{"compound": "Zr3Y (10-11) surface", "space_group": "P63/mmc, No. 194", "system": "slab thickness = 7.7 Å", "method": "PBEsol", "density of states within about 0.2 eV of the Fermi level [states/eV per atom]": 1.145}
{"compound": "Cu5Ni4Co (100) surface", "space_group": "C2/m, No. 12", "system": "slab thickness = 12.4 Å", "method": "HISS", "density of states within about 0.2 eV of the Fermi level [states/eV per atom]": 0.209, "spin polarisation near the Fermi level [%]": 9.99, "largest spin moment on one atom [μB]": 1.906}
{"compound": "Co3Mo", "space_group": "Pmmn, No. 59", "method": "WC", "density of states within about 0.2 eV of the Fermi level [states/eV per atom]": 0.883, "spin polarisation near the Fermi level [%]": -6.13, "largest spin moment on one atom [μB]": 0.788}
{"compound": "HfTiCu", "space_group": "P4/nmm", "system": "(110) surface, 6.5 Å film", "method": "HSE06", "density of states within about 0.2 eV of the Fermi level [states/eV per atom]": 0.988}
{"compound": "GaV2C (10-10) surface", "space_group": "P63/mmc, No. 194", "system": "slab thickness = 7.5 Å", "method": "r2SCAN", "density of states within about 0.2 eV of the Fermi level [states/eV per atom]": 0.765}
{"compound": "μ-phase Ni6Ta7 (10-11) surface", "system": "slab thickness = 4.2 Å", "method": "r2SCAN", "density of states within about 0.2 eV of the Fermi level [states/eV per atom]": 0.988}
{"compound": "Ga2PtMgSr (100) surface", "space_group": "Imm2, No. 44", "system": "slab thickness = 6.5 Å", "method": "r2SCAN", "density of states within about 0.2 eV of the Fermi level [states/eV per atom]": 0.567}
{"compound": "Pt2ScSi (110) surface", "space_group": "Cmcm, No. 63", "system": "slab thickness = 10.3 Å", "method": "LDA", "density of states within about 0.2 eV of the Fermi level [states/eV per atom]": 0.409}
{"compound": "Ni4Zr3Si2 (10-10) surface", "space_group": "P-62m, No. 189", "system": "slab thickness = 5.4 Å", "method": "r²SCAN+rVV10", "density of states within about 0.2 eV of the Fermi level [states/eV per atom]": 0.944}
{"compound": "AlMo", "system": "film, in (100) orientation,, ~8 Å thick, outermost Al replaced by Pt", "method": "v2-sregTM", "density of states within about 0.2 eV of the Fermi level [states/eV per atom]": 0.532}
{"compound": "Pd2ScMg2", "space_group": "P-3m1, No. 164", "method": "r²SCAN+SOC", "density of states within about 0.2 eV of the Fermi level [states/eV per atom]": 0.531}
{"compound": "Pt2SrGe", "space_group": "P63/mmc, No. 194", "method": "r2SCAN", "density of states within about 0.2 eV of the Fermi level [states/eV per atom]": 0.457}
{"compound": "RuTi2Si2 (100) surface", "space_group": "P4/mbm, No. 127", "system": "slab thickness = 12.3 Å", "method": "HSE06", "density of states within about 0.2 eV of the Fermi level [states/eV per atom]": 0.397}
{"compound": "PdCoLaP2 (110) surface", "space_group": "P4/nmm, No. 129", "system": "slab thickness = 8.2 Å", "method": "r2SCAN", "density of states within about 0.2 eV of the Fermi level [states/eV per atom]": 0.598}
{"compound": "InCoTi2", "space_group": "C2/m, No. 12", "method": "HSE06", "density of states within about 0.2 eV of the Fermi level [states/eV per atom]": 0.578}
{"compound": "AlCu11 (10-10) surface", "space_group": "P-62m, No. 189", "system": "slab thickness = 3.8 Å", "method": "r2SCAN", "density of states within about 0.2 eV of the Fermi level [states/eV per atom]": 0.343}
{"compound": "La2Pd6In", "space_group": "P-3m1", "system": "(10-11) surface, 15.5 Å film", "method": "PBEsol", "density of states within about 0.2 eV of the Fermi level [states/eV per atom]": 0.308}
{"compound": "Pd2Ca6Ge (10-10) surface", "space_group": "P-62m, No. 189", "system": "slab thickness = 13.4 Å", "method": "r²SCAN+SOC", "density of states within about 0.2 eV of the Fermi level [states/eV per atom]": 0.732}
{"compound": "VTi2Si3 (010) surface", "space_group": "Amm2, No. 38", "system": "slab thickness = 5.6 Å", "method": "LDA", "density of states within about 0.2 eV of the Fermi level [states/eV per atom]": 0.806}
{"compound": "Sn4CuAu2 (110) surface", "space_group": "C2/m, No. 12", "system": "slab thickness = 11.6 Å", "method": "r2SCAN", "density of states within about 0.2 eV of the Fermi level [states/eV per atom]": 0.404}
{"compound": "Ga5Rh6Sc (010) surface", "space_group": "Cmmm, No. 65", "system": "slab thickness = 12.8 Å", "method": "optB88-vdW", "density of states within about 0.2 eV of the Fermi level [states/eV per atom]": 0.382}
{"compound": "Mn3Sn", "space_group": "P63/mmc", "system": "(0001) surface, 4.2 Å film", "method": "r2SCAN", "density of states within about 0.2 eV of the Fermi level [states/eV per atom]": 0.843, "spin polarisation near the Fermi level [%]": -52.68, "largest spin moment on one atom [μB]": 3.457}
{"compound": "ordered In0.6Ga0.4Te (110) surface", "space_group": "I4/mmm, No. 139", "system": "slab thickness = 12.1 Å", "method": "HSEsol", "remark": "doubtful: the k-mesh, or the interpolation on it, may be too coarse", "density of states within about 0.2 eV of the Fermi level [states/eV per atom]": 0.336}
{"compound": "ZnNiCoGe", "space_group": "F-43m, No. 216", "method": "HSE12s", "density of states within about 0.2 eV of the Fermi level [states/eV per atom]": 0.212, "spin polarisation near the Fermi level [%]": -4.90, "largest spin moment on one atom [μB]": 1.847}
{"compound": "Ga2Co2Sr", "space_group": "I4/mmm, No. 139", "method": "PBEsol", "density of states within about 0.2 eV of the Fermi level [states/eV per atom]": 0.422, "shear modulus (Hill average) [GPa]": 38.26, "Young's modulus (Hill average) [GPa]": 97.44, "elastic constant C11 [GPa]": 144.9, "elastic constant C12 [GPa]": 42.86, "elastic constant C13 [GPa]": 50.93}
{"compound": "Pd3Mo", "space_group": "R-3m, No. 166", "method": "r²SCAN+rVV10+SOC", "density of states within about 0.2 eV of the Fermi level [states/eV per atom]": 0.985, "mean Fermi velocity [10⁵ m/s]": 4.025}
{"compound": "Pd2SrSi2", "system": "film, in (100) orientation,, approximately 8 Å thick", "method": "PBEsol", "density of states within about 0.2 eV of the Fermi level [states/eV per atom]": 0.608}
{"compound": "CuAgSb", "space_group": "P4/nmm, No. 129", "method": "vdW-DF3-opt2", "density of states within about 0.2 eV of the Fermi level [states/eV per atom]": 0.339, "shear modulus (Hill average) [GPa]": 20.12, "Young's modulus (Hill average) [GPa]": 56.05, "elastic constant C11 [GPa]": 118.0, "elastic constant C12 [GPa]": 61.86, "elastic constant C13 [GPa]": 70.99}
{"compound": "ordered ScTe0.5S0.5 (11-20) surface", "space_group": "R3m, No. 160", "system": "slab thickness = 5.6 Å", "method": "v2-sregTM", "density of states within about 0.2 eV of the Fermi level [states/eV per atom]": 0.699}
{"compound": "Ti4C3Bi", "space_group": "R-3m", "system": "(11-20) surface, 6.3 Å film", "method": "mBEEF", "density of states within about 0.2 eV of the Fermi level [states/eV per atom]": 0.646}
{"compound": "GaTi3O", "space_group": "Cmcm, No. 63", "method": "LDA", "density of states within about 0.2 eV of the Fermi level [states/eV per atom]": 0.682}
{"compound": "MnSmSi", "space_group": "P4/nmm, No. 129", "method": "PBEsol+SOC", "density of states within about 0.2 eV of the Fermi level [states/eV per atom]": 3.233, "largest spin moment on one atom [μB]": 5.419, "largest orbital moment on one atom, in size [μB]": 1.831}